DFT results

According to B2GP-PLYP-D3(BJ)//ωB97X-D3(BJ), the gas-phase dissociation ZnCl(OSiH3) → ZnCl + SiH3O (remark: not checked against measurements) has a 0 K bond dissociation energy of 4.44 eV.

At the ωB97M-V//ωB97X-D3(BJ) level, the gas-phase dissociation Rh(Me-amd)2 → Rh(Me-amd) + Me-amd (Me-amd: N,N'-dimethylacetamidinato) (remark: not checked against measurements; a ground state's spin is unsure) shows a 0 K bond dissociation energy of 3.86 eV.

At the B2GP-PLYP-D3(BJ)//ωB97X-D3(BJ) level, the gas-phase dissociation SnH3(vinyl) → SnH3 + C2H3 (remark: not checked against measurements) shows a 0 K bond dissociation energy of 3.25 eV.

According to B2GP-PLYP-D3(BJ)//ωB97X-D3(BJ), the gas-phase dissociation IrCp(CO)(NH3) → IrCp(NH3) + CO (remark: not checked against measurements) has a 0 K bond dissociation energy of 3.17 eV.

At the CCSD(T)//ωB97X-D3(BJ) level, the reaction CoBr(CO)(g) → Co(CO)(g) + Br(g) (remark: not checked against measurements) shows a 0 K bond dissociation energy of 4.07 eV.

According to r2SCAN-D4//ωB97X-D3(BJ), the reaction C2F5Br(g) → CF2BrCF2(g) + F(g) (parent molecule: bromopentafluoroethane) (remark: not checked against measurements) has a 0 K bond dissociation energy of 5.09 eV.

At the r2SCAN-D4//ωB97X-D3(BJ) level, the gas-phase dissociation iPr-fmd → CH3CHNCHNCH(CH3)2 + CH3 (parent molecule: the neutral radical of the N,N'-diisopropylformamidinato ligand) (remark: not checked against measurements) shows a 0 K bond dissociation energy of 1.12 eV.

At the PBE0-D3(BJ)//ωB97X-D3(BJ) level, the gas-phase dissociation PtMe → Pt + CH3 (remark: not checked against measurements; a ground state's spin is unsure) shows a 0 K bond dissociation energy of 2.97 eV.

At the ωB97M-V//ωB97X-D3(BJ) level, the gas-phase dissociation Si(NMe2)2(OH) → Si(NMe2)(OH) + NMe2 (remark: not checked against measurements) shows a 0 K bond dissociation energy of 1.71 eV.

At the CCSD(T)//ωB97X-D3(BJ) level, the reaction MoFCl2(g) → MoCl2(g) + F(g) (remark: not checked against measurements) shows a 0 K bond dissociation energy of 5.21 eV.

According to ωB97M-V//ωB97X-D3(BJ), the gas-phase dissociation disilazane → SiH3NHSiH2 + H (remark: not checked against measurements) has a 0 K bond dissociation energy of 3.89 eV.

According to B2GP-PLYP-D3(BJ)//ωB97X-D3(BJ), the gas-phase dissociation Mg(OEt) → Mg + OEt (remark: not checked against measurements; a structure keeps a stray imaginary mode) has a 0 K bond dissociation energy of 2.54 eV.